Simulation summary

monoclinic Cs₂KAc₃Te₆ (C2/m) by r2SCAN+D3(BJ)-ATM => harmonic mean of the directional hole effective masses 0.534 m0
orthorhombic HfRh₂Zn (Pmmm), lattice parameters set to TaRh₂Zn values by PBEsol => electron-phonon coupling strength λ 0.174, 300 K electron mean free path 19.65 nm
tetragonal Ru₂AuGa₄ (I4/mmm) by PET-OMat-S (machine-learned potential) => E_form -0.15 eV/atom
tetragonal Y₃PdAg₂ (P4/mmm) by HSE06 => wavenumber of the lowest-lying optical phonon at the Brillouin zone centre (negative if imaginary) 55.80 cm⁻¹
rhombohedral In₅NP₂As₂ (R3m) by r2SCAN => lattice parameter a 4.110 Å, c-axis lattice parameter 50.58 Å, density ρ 5.385 g/cm³, nearest-neighbor distance averaged over all atoms 2.464 Å, shortest center-to-vertex distance in the As coordination polyhedron 2.582 Å, longest As–neighbour distance in the first coordination sphere 2.631 Å
tetragonal V₂Pt₃Zn (P4/mmm) by PBEsol+DMFT => largest long-lived d-shell local moment in the paramagnetic state 0.405 μB, highest instantaneous on-site magnetic moment of the d electrons 1.954 μB, quasiparticle mass renormalization 1.369
orthorhombic Ba₂MnO₃ (Immm) by rMS-RPBEl (remark: doubtful: it includes the strain energy of another functional's geometry) => E_form -2.20 eV/atom
Ta4Nb3 (P6/mmm), -1.2% biaxial strain in the (0001) plane by PBEsol => wavenumber of the lowest-lying optical phonon at the Brillouin zone centre (negative if imaginary) 81.74 cm⁻¹
monoclinic Y₁₀PN (P2/m) by PBEsol => lattice parameter a 6.288 Å, lattice parameter b 3.574 Å, c-axis lattice parameter 14.92 Å, density ρ 4.673 g/cm³, nearest-neighbor distance averaged over all atoms 2.985 Å, lattice parameter β (conventional cell) 98.30 °
tetragonal Rb₂ZnGeS₄ (I4̄2m), lattice parameters set to Rb₂ZnGeSe₄ values by DD-RSH-CAM => calculated direct band gap 4.571 eV
cubic Co₂CuAl (Fm3̄m) by r2SCAN+SOC => electronic DOS in a window of about ±0.2 eV centered on the Fermi energy 1.042 states/eV per atom, highest spin moment of any atom 1.151 μB, maximum on-site orbital magnetic moment (absolute value) 0.077 μB
orthorhombic strontium metaniobate (Pbam) by r2SCAN (remark: doubtful) => harmonic mean of the directional hole effective masses 1.702 m0